| Crystal | System | Method | Remark | ⁷¹Ga C_Q [MHz] |
|---|---|---|---|---|
| amorphous-phase InGaZnO₄ | Ga atom (bonded to 4 O; 3.60 Å from the defect) at an O vacancy (charge +2; the missing O was bonded to 2 In and 1 Ga; nearest metals In at 2.3 Å, In at 2.5 Å, Ga at 3.0 Å, In at 3.2 Å and Ga at 3.4 Å) | LAK on r2SCAN geometries | such values missed their lab check; a learned potential made the glass | 30.5 |